Formula; System; Method; Remark; Result
4H-SiC; Ni at an interstitial site (Niᵢ), 4H structure, charge-neutral defects, mean over crystallographic directions; PBEsol (partly with r2SCAN force constants) + T-matrix and Boltzmann transport; "the same calculation in r2SCAN missed its lab check; from a small supercell, whose images affect the defect strongly"; "lattice thermal conductivity at 300 K for a defect concentration of 1 × 10¹⁷ cm⁻³ 422 W/(m K); lattice thermal conductivity κL (300 K, 1e18 defects/cm³) 400 W/(m K); κ_lat(300 K) at a defect concentration of 1×10¹⁹ cm⁻³ 319 W/(m K); lattice heat conductivity for 1 × 10²⁰ defects per cubic centimetre at 300 K 184 W/(m K)"
wurtzite AlN; B at an interstitial site (Bᵢ), q = +1, defect density 1×10²⁰ cm⁻³, without phonon-carrier scattering; PBEsol (partly with r2SCAN force constants) + T-matrix and Boltzmann transport; "the same calculation in r2SCAN missed its lab check on dopants that give free carriers; the defect's scattering is probably a little low"; "κ_lat perpendicular to c at 300 K 146 W/(m K); lattice contribution to the thermal conductivity in the c direction at 300 K 135 W/(m K)"